First-principles data

Within r2SCAN meta-GGA, Si-site Al (4-fold site) in Ca2Ir4ZnSi3 (P-4m2) (1/9 substitution) is found to have a lattice constant a of 4.121 Å, a lattice constant c of 10.03 Å, a mean distance from the doped site to its 4 nearest neighbours of 2.574 Å and a change in volume per atom of 0.518 %.
Within DFT (PBEsol), a film with its surfaces parallel to the (100) planes of BaCuGe3 (thickness: approx. 9 Å, indexing: ordered cell) is found to have a lattice constant a of 4.522 Å, a lattice constant b of 10.11 Å, a mean distance to the nearest neighbour of 2.638 Å and a height between the outermost atoms of 6.854 Å.